Calculated properties

Task: estimate the r2SCAN ΔSCF on r2SCAN+rVV10 geometries result for a Ga atom (bonded to 3 Cl, and to O of the surface) of intact adsorbed GaCl3 on amorphous InGaZnO4 with 6.9 OH per nm² (coverage 0.86 per nm²) (remark: its lab check passed, but had no case like this; one small patch, and a learned potential made the glass; the surface is metastable, as it has a lower form; at best metastable, as a reacted form is lower).
Answer: Ga 2p3/2 relative binding energy (substrate line set to zero) 1.99 eV, ΔBE_initial(Ga 2p3/2) vs. substrate peak 1.65 eV and Ga 2p3/2 XPS shift due to final-state effects, measured from the substrate's own peak 0.34 eV

Q: What does PBEsol ΔSCF on r2SCAN+rVV10 geometries give for a surface Ga atom (bonded to 4 N; 2.5 Å below the surface's top heavy atom; one of 6 alike) of GaN(10-10), with one F on each top Ga and one H on each top N (remark: its lab check passed, but had no case like this)?
A: The Ga 2p3/2 relative binding energy (substrate line set to zero) is 0.30 eV.